Simulation summary

Pt₂Sc₃Zn₉ (space group No. 71) by r2SCAN meta-GGA → CIELAB lightness 81, CIELAB a* 0.00, b* 11, colour coordinate C* (CIELAB) 11
NiSbSi (space group No. 14) by r2SCAN meta-GGA → CIELAB lightness 82, CIELAB a* 1, b* -2, colour coordinate C* (CIELAB) 2